At the r2SCAN meta-GGA level, alpha-tin monosulfide ((100) in-plane biaxial strain of +2%) shows a longest distance from Sn to its first shell of neighbours of 2.656 Å and a strain normal to the (100) plane of -1.463 %. At the rVV10 level, TiSnSe4 [C2/m] (+1.2% biaxial strain in the (100) plane) shows a longest distance from Sn to its first shell of neighbours of 2.834 Å and a strain normal to the (100) plane of -1.580 %. According to HSE06 hybrid DFT, magnesium metastannate (MgSnO3) [P21/m, No. 11] ([010] axis strained uniaxially by -0.8%) has a longest distance from Sn to its first shell of neighbours of 2.162 Å and a mean transverse strain of 0.218 %. At the r2SCAN meta-GGA level, SnHfO4 [Cmmm, No. 65] ((001) in-plane biaxial strain of -3%) shows a longest distance from Sn to its first shell of neighbours of 2.074 Å and a strain normal to the (001) plane of 2.190 %. At the HSE06 hybrid DFT level, PtSn2HfS8 [C2/m, No. 12] ((100) in-plane biaxial strain of +1.5%) shows a longest distance from Sn to its first shell of neighbours of 2.602 Å and a strain normal to the (100) plane of -1.273 %. At the r2SCAN meta-GGA level, PbSn3Rh2 [Fmm2, No. 42] (at 3 gigapascals) shows a longest distance from Sn to its first shell of neighbours of 3.589 Å and a change in volume of -2.460 %. At the r2SCAN meta-GGA level, NaAlSnTeSe3 [P1] (at 4 GPa) shows a longest distance from Sn to its first shell of neighbours of 2.703 Å and a change in volume of -14.82 %. At the r2SCAN meta-GGA level, Cu2ZnSnS3Se [P1] (+2% uniaxial strain along [010]) shows a longest distance from Sn to its first shell of neighbours of 2.548 Å and a mean transverse strain of -0.754 %. According to r2SCAN meta-GGA, Sn3HgPb2Se6 [C2/m, No. 12] (-3% axial strain along [010] at fixed cross-section) (remark: doubtful: two programs disagree under PBEsol) has a longest distance from Sn to its first shell of neighbours of 3.435 Å. At the r2SCAN meta-GGA level, SnGe [Pmna, No. 53] ([010] axis strained uniaxially by +2%) shows a longest distance from Sn to its first shell of neighbours of 2.846 Å and a mean transverse strain of -0.472 %. According to r2SCAN meta-GGA, SnCdS2 [C2/m, No. 12] ((001) in-plane biaxial strain of +1.2%) has a longest distance from Sn to its first shell of neighbours of 2.920 Å and a strain normal to the (001) plane of -1.115 %. According to r2SCAN meta-GGA, epsilon-SnCu3 [Pmmn, No. 59] has a longest distance from Sn to its first shell of neighbours of 2.760 Å. According to r2SCAN meta-GGA, Si4GeSn3 [Cm, No. 8] ([100] axis strained uniaxially by -1%) has a longest distance from Sn to its first shell of neighbours of 2.726 Å and a mean transverse strain of 0.218 %. According to r2SCAN meta-GGA, Sn3Ca2O8 [C2/m, No. 12] ([010] axis strained uniaxially by +2%) has a longest distance from Sn to its first shell of neighbours of 2.186 Å and a mean transverse strain of -0.614 %. According to r2SCAN meta-GGA, CaSnO3 [Cmcm] (+1% uniaxial strain along [100]) has a longest distance from Sn to its first shell of neighbours of 2.112 Å and a mean transverse strain of -0.158 %.